Task: estimate the r²SCAN result for the (11-1) surface of La2Ru2Al (space group C2/c).
Answer: surface formation energy 0.99 J m-2

Q: What does r2SCAN+rVV10 give for BaGdSb (space group I4/mmm)?
A: The mass density is 6.40 g/cm3, the energy above the convex hull of competing phases is 20 meV/atom, the E_coh is 4.17 eV/atom and the DOS at EF is 0.72 per eV per atom.

Q: What does PBEsol give for KNa2VO4 (space group I-42m)?
A: The mass density is 2.78 g/cm3.

Q: What does r²SCAN give for BaCu₂AsF (space group R3̄m)?
A: The net magnetic moment μ is 0.00 Bohr magnetons per atom.

Q: What does r²SCAN give for Ba₂PdAu(001) (space group P2₁/m)?
A: The workfunction is 2.15 eV.

Q: What does r²SCAN give for CaNi₂Si₂ (space group I4/mmm)?
A: The energy above the convex hull of competing phases is 146 meV/atom, the E_coh is 4.65 eV/atom and the DOS at EF is 0.46 per eV per atom.

Q: What does optB86b-vdW give for 4H-SnSe₂ (space group P6₃mc)?
A: The mass density is 5.85 g/cm3.
Measurements on SnSe2 (trigonal, P-3m1) find a density of 6.01 g/cm³.

Task: estimate the r²SCAN result for ScZrNi2Pb2 (space group P-4m2).
Answer: atomic volume 20.0 Å³/atom

Q: What does Quantum ESPRESSO (PBE, equivalent core) give for the HSi–O–SiH dimer structure (ε = +1.5%)?
A: The O 1s core-level shift is -0.86 eV and the Si 2p core-level shift of the left atom is 1.15 eV.

Q: What does r²SCAN give for Y₃Ni₂PdTl₃ (space group Cmcm)?
A: The net magnetic moment μ is 0.00 Bohr magnetons per atom.

Task: estimate the DFT code (r2SCAN, Freysoldt) result for threefold-coordinated oxygen vacancy adjacent to Sr in polar HfO₂ at Δμ(O) = −2 eV.
Answer: thermal ionization energy of the first trapped electron 1.47 eV, first-electron relaxation energy 1.03 eV, defect correlation energy U 0.654 eV and binding energy (BE) 2.52 eV

Task: estimate the r²SCAN result for LaRh₄In₄ (space group P4/nmm).
Answer: atomic volume 19.5 Å³/atom

Task: estimate the r²SCAN result for K₂MoO₄ (space group C2/m).
Answer: computed direct gap Eg^dir 4.93 eV

Task: estimate the r2SCAN+rVV10 result for Cd(IO₃)₂ (space group I4̄).
Answer: computed direct gap Eg^dir 3.86 eV

Task: estimate the PBE result for BaTh₂Ir₃(010) (space group Cmcm).
Answer: surface formation energy 0.16 J m-2

Q: What does PET-MAD, by classical dynamics give for NaScGaF₇ (space group C2) (element: Na, temperature: 600, vacancies: 2) (remark: an upper limit)?
A: The log₁₀ D*(Na) (value or upper bound, 600 K, 2% Na vacancies, uMLIP MD) is -7.34 cm²/s and the log10 partial ionic conductivity of sodium at 600 K with 2% of Na sites unoccupied (MD with a universal ML force field, value or upper bound) is -2.98 S/cm.